DFT results

1. initially unpassivated tungsten (110) surface with oxygen adsorbed to an areal density of 28.3 atoms/nm², removal of one surface atom as WO(g), surface area of 0.85 nm² per cell: RPBE//r²SCAN+rVV10 (remark: not checked against measurements; a rebuilt layer, which a real surface needn't reach; an upper bound) ΔE_rem (minimum over sites found, any ligands supplied by the surface) 8.52 eV